Computed values

According to DD-PBE0 on HSE06 geometries, the B_{Si}–S_{Si} pair in diamond cubic Si (charge 0, spin 1/2, about C3v symmetry, nucleus: Si with 1 S at 2.33 Å and 3 Si at 2.34 to 2.37 Å, 4.37 Å from the atom with the most spin, mean of 3 alike) (remark: probably depends on the cell's size) has a site spin magnetisation (Voronoi-cell integration) of 0.047 electrons. At the DD-PBE0 on HSE06 geometries level, the F_{O}–H_{i} pair in ZrHfO4 (space group Pc) (polar orthorhombic phase, Hf and Zr in alternate (001) planes, charge -1, spin 1/2, on the O site with 1 Hf and 2 Zr at a mean 2.11 Å, about C1 symmetry, nucleus: Hf with 7 O at 2.04 to 2.25 Å, 3.45 Å from the atom with the most spin) (remark: this charge is never the stable one) shows a site spin magnetisation (Voronoi-cell integration) of 0.006 electrons. According to hybrid DFT (HSE06), interstitial F next to interstitial H in monoclinic HfO2 (space group P21/c) (charge +1, spin 1/2, about C1 symmetry, nucleus: Hf with 7 O at 2.04 to 2.24 Å, 4.25 Å from the atom with the most spin) has a site spin magnetisation (Voronoi-cell integration) of 0.005 electrons, a p-orbital spin population in the atom's PAW sphere of 0.001 electrons and an atomic d spin population ρ_d (PAW sphere) of 0.004 electrons. At the r²SCAN on HSE06 geometries level, As on N's site in β-Si3N4 (space group P63/m) (charge -3, spin 1/2, on the N site with 3 Si at a mean 1.74 Å, about C1 symmetry, nucleus: Si with 4 N at 1.71 to 1.75 Å, 5.29 Å from the atom with the most spin) (remark: this charge is never the stable one) shows a site spin magnetisation (Voronoi-cell integration) of 0.004 electrons. According to r²SCAN on HSE06 geometries, the point defect N_{Al} in wurtzite AlN (charge -2, spin 1, about Cs symmetry, nucleus: Al with 4 N at 1.88 to 1.90 Å, 5.41 Å from the atom with the most spin, mean of 2 alike) has a site spin magnetisation (Voronoi-cell integration) of 0.003 electrons. At the DD-PBE0 on HSE06 geometries level, B on Si's site next to Mg on Si's site in α-quartz SiO2 (space group P3221) (charge -2, spin 1/2, about C1 symmetry, nucleus: Si with 4 O at 1.59 to 1.62 Å, 3.48 Å from the atom with the most spin) shows a site spin magnetisation (Voronoi-cell integration) of 0.001 electrons. According to hybrid DFT (HSE06), the point defect Cu_{Si} in zinc-blende SiGe (an ordered alloy, charge 0, spin 1/2, about Cs symmetry, nucleus: Ge with 1 Cu at 2.33 Å and 3 Si at 2.38 to 2.41 Å, 3.85 Å from the atom with the most spin) (remark: not the lowest state that a search found; not HSE06's ground state; probably depends on the cell's size; a mean over unlike nuclei or directions; sensitive to the k-mesh) has a site spin magnetisation (Voronoi-cell integration) of 0.087 electrons, a N_s↑ − N_s↓ in the atom's PAW sphere of 0.009 electrons, a p-orbital spin population in the atom's PAW sphere of 0.047 electrons and an atomic d spin population ρ_d (PAW sphere) of 0.002 electrons. According to DD-PBE0 on HSE06 geometries, Sn on Ga's site next to a vacancy of Zn in InGaZnO4 (space group P2/m) (Ga and Zn ordered in rows, charge 0, spin 1/2, about C1 symmetry, nucleus: Sn with 5 O at 1.95 to 2.05 Å, part of the defect, 4.84 Å from the atom with the most spin) (remark: this charge is never the stable one) has a site spin magnetisation (Voronoi-cell integration) of 0.000 electrons. According to DD-PBE0 on HSE06 geometries, interstitial Ni in wurtzite GaN (space group P63mc) (charge +1, spin 1/2, about Cs symmetry, nucleus: Ga with 4 N at 1.90 to 2.10 Å and 1 Ni at 2.31 Å, 2.31 Å from the atom with the most spin, mean of 2 alike) has a site spin magnetisation (Voronoi-cell integration) of -0.001 electrons. According to hybrid DFT (HSE06), N on O's site next to a vacancy of O in Si2N2O (space group Cmc21) (charge 0, spin 1/2, about Cs symmetry, nucleus: Si with 1 O at 1.63 Å and 3 N at 1.72 Å, 4.16 Å from the atom with the most spin, mean of 2 alike) has a site spin magnetisation (Voronoi-cell integration) of 0.004 electrons, a N_s↑ − N_s↓ in the atom's PAW sphere of 0.001 electrons, a p-orbital spin population in the atom's PAW sphere of 0.001 electrons and an atomic d spin population ρ_d (PAW sphere) of 0.001 electrons. At the PBEsol on HSE06 geometries level, the Ti_{Si}–V_{C} pair in 4H-SiC (4H polytype, charge +1, spin 1/2, on the hexagonal site of C and the quasi-cubic site of Si, about Cs symmetry, nucleus: Si with 4 C at 1.88 to 1.93 Å, 4.79 Å from the atom with the most spin) shows a site spin magnetisation (Voronoi-cell integration) of 0.018 electrons. According to PBEsol on HSE06 geometries, the point defect Ga_{i} in cubic GaP (charge +2, spin 1/2, about Td symmetry, nucleus: Ga with 4 P at 2.33 to 2.47 Å and 1 Ga at 2.87 Å, 2.87 Å from the atom with the most spin, mean of 6 alike) has a site spin magnetisation (Voronoi-cell integration) of 0.016 electrons. At the DD-PBE0 on HSE06 geometries level, the point defect V_{Y} in cubic Y2O3 (space group Ia-3) (charge +2, spin 3/2, on the Y site with 6 O at a mean 2.28 Å, about C2 symmetry, nucleus: Y with 6 O at 2.23 to 2.32 Å, 2.28 Å from the atom with the most spin, mean of 2 alike) (remark: the state is in doubt; the ground state is unsure) shows a site spin magnetisation (Voronoi-cell integration) of -0.002 electrons. According to PBEsol on HSE06 geometries, a vacancy of Ge next to interstitial F in diamond-cubic Ge (space group Fd-3m) (at the measured lattice, charge -2, spin 1/2, about C1 symmetry, nucleus: Ge with 4 Ge at 2.46 to 2.49 Å, 4.26 Å from the atom with the most spin) (remark: probably depends on the cell's size; sensitive to the k-mesh) has a site spin magnetisation (Voronoi-cell integration) of 0.030 electrons. According to r²SCAN on HSE06 geometries, the point defect V_{P} in zinc-blende InP (space group F-43m) (charge +2, spin 1/2, about C3v symmetry, nucleus: P with 4 In at 2.51 to 2.59 Å, 2.51 Å from the atom with the most spin, mean of 6 alike) (remark: this charge is never the stable one) has a site spin magnetisation (Voronoi-cell integration) of 0.017 electrons. According to r²SCAN on HSE06 geometries, the V_{As}–V_{Ga} pair in zinc-blende GaAs (charge +1, spin 1/2, about Cs symmetry, nucleus: Ga with 4 As at 2.44 to 2.48 Å, 2.45 Å from the atom with the most spin, mean of 2 alike) (remark: sensitive to the k-mesh) has a site spin magnetisation (Voronoi-cell integration) of 0.019 electrons. At the PBEsol on HSE06 geometries level, a vacancy of O next to a vacancy of Si in HfSiO4 (space group I41/amd) (charge -1, spin 1/2, about C1 symmetry, nucleus: Hf with 8 O at 1.92 to 2.37 Å, 4.48 Å from the atom with the most spin) (remark: this charge is never the stable one) shows a site spin magnetisation (Voronoi-cell integration) of 0.005 electrons. At the r²SCAN on HSE06 geometries level, Cu on Zn's site next to a vacancy of Zn in wurtzite ZnO (space group P63mc) (charge 0, spin 3/2, about C1 symmetry, nucleus: O with 1 Cu at 1.94 Å and 3 Zn at 1.94 to 2.01 Å, 1.94 Å from the atom with the most spin) (remark: another electronic state than HSE06's; sensitive to the k-mesh) shows a site spin magnetisation (Voronoi-cell integration) of 0.099 electrons. At the hybrid DFT (HSE06) level, the V_{O}–V_{Sn} pair in rutile SnO2 (space group P42/mnm) (charge -1, spin 1/2, about C1 symmetry, nucleus: Sn with 6 O at 2.06 to 2.09 Å, 3.58 Å from the atom with the most spin) shows a site spin magnetisation (Voronoi-cell integration) of -0.001 electrons and a p-orbital spin population in the atom's PAW sphere of -0.001 electrons.